According to DFT-PBEsol, In2Ga2S3Se3 [C2] has a D(E) averaged from about 0.2 eV below to about 0.2 eV above EF of 0.112 states/eV per atom, a VRH shear modulus G of 20.53 GPa, a Hill-averaged Young's modulus of 56.41 GPa, an isotropic Poisson ratio (VRH) of 0.374, a vL (polycrystal) of 4.348 km/s and a polycrystalline shear wave velocity of 1.951 km/s.

At the HSE12s level, Cu₂Ag₃ [I4/mmm] shows a D(E) averaged from about 0.2 eV below to about 0.2 eV above EF of 0.225 states/eV per atom.

At the DFT-PBEsol level, Ir₃Si(101) [I4/mcm] (8.7 Å thick film) shows a D(E) averaged from about 0.2 eV below to about 0.2 eV above EF of 0.797 states/eV per atom.

According to DFT-PBEsol, cubic BiAuCa(110) (4.8 Å thick film) has a D(E) averaged from about 0.2 eV below to about 0.2 eV above EF of 0.199 states/eV per atom.